First-principles data

formula & space group & method & cell volume per atom [Å³ per atom] \\
\hline
Cs$_6$Ni$_5$F$_{16}$ & Cmce, no. 64 & r²SCAN+U & 17.9 \\
PdSeI$_2$ & P$\bar{1}$, no. 2 & optB86b-vdW & 29.2 \\
SbAsTeSe$_2$ & R3m, no. 160 & r²SCAN+rVV10 & 26.8 \\
Li6ZnCl8 & Fm-3m & r2SCAN & 17.9 \\
MnIr$_4$ & I4/m, no. 87 & PBEsol & 13.6 \\
Ti$_3$SbN & Cmcm, no. 63 & r2SCAN & 14.8 \\
MgTi$_2$(PO$_4$)$_3$ & R$\bar{3}$c, no. 167 & HSE06 & 12.1 \\
TaAu & P4/mmm, no. 123 & r2SCAN & 17.3 \\